r2SCAN meta-GGA predicts that Ca2BiSb in R3m has a density of states within about 0.4 eV of the Fermi level of 0.157 states/eV per atom.
GGA-PBEsol predicts that Ti-site Sc (ScTi) (site 2 of 2) in Ti4InC2P in P-6m2, hexagonal (1 in every 16 substituted) has a density of states within about 0.4 eV of the Fermi level of 0.517 states/eV per atom.
GGA-PBEsol predicts that Ti3Fe in Pm-3n has a density of states within about 0.4 eV of the Fermi level of 1.615 states/eV per atom.
HSEsol predicts that O-site F (FO) (site 2 of 3) in Ba2Ir3O8 in C2/m, monoclinic (1 in every 16 substituted) (remark: doubtful: the average over energy may be far from the value at the Fermi level itself, and can even change the other way) has a density of states within about 0.4 eV of the Fermi level of 0.201 states/eV per atom.
rMS-RPBEl gives NbFeSe2 in P21/c, monoclinic a density of states within about 0.4 eV of the Fermi level of 0.428 states/eV per atom, a spin polarisation near the Fermi level of -12.66 % and a largest spin moment on one atom of 2.336 μB.
HSE06 hybrid DFT predicts that a neutral vacancy on the Pa sublattice (VPa) in Pa3P4 in I-43d, cubic (28-atom host supercell) has a density of states within about 0.4 eV of the Fermi level of 0.698 states/eV per atom.
SCAN+rVV10 gives Ti4InGeC2 in P-6m2, hexagonal a density of states within about 0.4 eV of the Fermi level of 0.375 states/eV per atom.
BEEF-vdW gives Ga-site Sn (SnGa) in WRu2Ga in P4/mmm, tetragonal (1 in every 8 substituted) a density of states within about 0.4 eV of the Fermi level of 0.642 states/eV per atom.